OSG network (SiCOH) of composition Si30C10O55H30 with a third as many CH3 groups as silicon atoms, reaction Si-CH3 + CH3OH → Si-OCH3 + CH4 of one molecule with one Si-CH3 bond, min. found across such bonds by rev-vdW-DF2 on r2SCAN+rVV10 geometries (remark: barely checked against measurements; the glass is a bond-switching model; probably about 0.2 eV too low, to judge by coupled cluster on molecules) → ΔE‡ (relative to the separated gas molecule and glass) 1.28 eV
monoclinic zirconium oxide, (Ta_Zr–Cl_O) defect complex, charge -1, spin 1/2, on the O site with 3 Zr at a mean 2.09 Å, about C1 symmetry, nucleus: Ta with 6 O at 2.09 to 2.32 Å and 1 Cl at 2.39 Å, part of the defect and with the most spin by HSE06 hybrid DFT (remark: transition-metal guests' couplings missed their lab check; this charge is never the stable one; much of the isotropic part may be the PAW potential's error; the PAW potential made test molecules' isotropic parts too large; the orbital term is left out, and may be large; the isotropic part lacks core polarization; in a test radical the isotropic part was over 25% off the all-electron value) → smallest-magnitude principal value of the ¹⁸¹Ta hyperfine coupling tensor -390 MHz, ¹⁸¹Ta principal hyperfine constant of second-largest magnitude -440 MHz, largest-magnitude principal value of A(¹⁸¹Ta) -571 MHz
a bilayer of MoSSe (Se-Mo-S from the bottom) on MoSSe (S-Mo-Se from the bottom) in AbA BcB stacking, under a vertical pressure of 2 GPa, sites lettered from the bottom, anions in capitals by r2SCAN+rVV10 (remark: not checked against measurements) → Ev(Γ) vs. top-surface vacuum level -5.973 eV, layer 1 contribution to the VBM (layers counted from the bottom) 44 %, layer 2 contribution to the VBM (layers counted from the bottom) 56 %, CB edge position (K point) vs. top vacuum level -4.647 eV, layer 1 character of the conduction-band minimum (bottom layer = 1) 100 %, layer 2 character of the conduction-band minimum (bottom layer = 1) 0.00 %
Pt (platinum) [Fm-3m], (401) slab, miscut from (100), without reconstruction by r2SCAN+rVV10 on rescaled PBEsol geometries (remark: not checked against measurements) → surface formation energy 2.45 J/m² [lab value: Pt (Fm-3m): mean surface energy 2.28 J/m² (solid at melting point)]
amorphous indium-gallium oxide (1:5 In:Ga), H atom (neighbours Ga at 1.74 Å (which has 4 O), Ga at 1.77 Å (4 O); nearest O at 2.41 and 2.42 Å) at an O vacancy with two H 4.2 and 7.2 Å away (charge +2; as one H on metal and a hydroxyl; the missing O was bonded to 3 Ga; the metals nearest to the vacant site are Ga at 1.9 Å, Ga at 2.2 Å, Ga at 2.3 Å, Ga at 3.0 Å and Ga at 3.0 Å) by r2SCAN meta-GGA (remark: such values missed their lab check, which had only other elements; a learned potential made the glass) → ²H quadrupolar coupling constant (C_Q) -0.040 MHz, asymmetry parameter η of the electric field gradient tensor 0.88
a-Hf2Si2O5N2, one triplet O2 molecule, at one cell's bottleneck, in a ring of 6 Si, 4 N and 2 O atoms, centred 2.14 Å from the nearest atom of the undisturbed glass, closest contact O to O 2.30 Å by transition-state theory on r2SCAN+rVV10 (remark: not checked against measurements; a learned potential made the glass; the search can miss sites where the gas takes an electron or reacts; for the intact gas, which may also react with the glass; uncertain by an order of magnitude or more; a real film may be far more permeable) → log10 P at 25 °C for that cell (dilute-gas permeability P in mol/(m·s·Pa)) -47.0, log10 P at 200 °C for that cell (dilute-gas permeability P in mol/(m·s·Pa)) -35.4, log10 P at 400 °C for that cell (dilute-gas permeability P in mol/(m·s·Pa)) -29.5, log10 P at 900 °C for that cell (dilute-gas permeability P in mol/(m·s·Pa)) -23.4
Ti (titanium) [P63/mmc], loosely packed step along the [1-100] direction on the (0001) facet, single-layer height, without reconstruction by LDA on rescaled PBEsol geometries (remark: the same calculation in r2SCAN+rVV10 missed its lab check) → step energy per length relative to the close-packed steps (A and B alternating) 1.23, line energy of an isolated step (extrapolated from terraces 2.9 to 8.0 Å wide) 100.7 meV/Å
interstitial Rh in amorphous La2O3, charge state q = -1, electron chemical potential at midgap, average over the cells' most stable sites by HSE06 on r2SCAN geometries (remark: not checked against measurements; a learned potential made the glass; the glass settled further in some cells) → solution energy (atomic Rh reference) -2.47 eV
barium-doped tetragonal Hf0.25Zr0.75O2 (space group P42/nmc) with Ba on 3.12% of its cation sites and compensating vacancies on 1.56% of its O sites, cell and ions relaxed to zero stress, single Zr24Hf7BaO63 SQS cell by r2SCAN meta-GGA (remark: not checked against measurements) → short lattice constant of the pseudocubic cell 5.115 Å, intermediate pseudocubic lattice constant 5.121 Å, longest cell edge in the pseudocubic setting 5.221 Å
reaction MeCpH* → (MeCp)* + H* on Si-terminated HfSi(210) (axes b < c < a), MeCpH: 1-methylcyclopentadiene by rev-vdW-DF2 (remark: this method missed its lab check; the saddle is mainly another motion than the bond's breaking) → activation energy from the adsorbed reactant 0.56 eV, saddle-point energy with respect to the gaseous reactant -0.69 eV
BeO (beryllia) [P63mc], hexagonal wurtzite, shear plane (0001), shear direction [1-100], cell otherwise free to deform by r2SCAN meta-GGA → relative volume change at 1.4% shear strain 0.0 %, relative volume change at 3.5% shear strain 0.0 %, relative volume change at 7% shear strain 0.0 %, relative volume change at 10.5% shear strain 0.0 %, relative volume change at 14% shear strain 0.1 %, relative volume change at 17.5% shear strain 0.1 %
TiSi2 (titanium disilicide) [Fddd], free-standing (111) slab, 3.1 nm thick,, 50-atomic-layer slab, Si termination on both sides, each truncated 0.28 Å above the underlying Si layer, axes chosen so that a < b < c by RPBE on rescaled r2SCAN geometries (remark: this method missed its lab check on elements' work functions; partly reconstructed from the ideal cut) → work function Φ 4.87 eV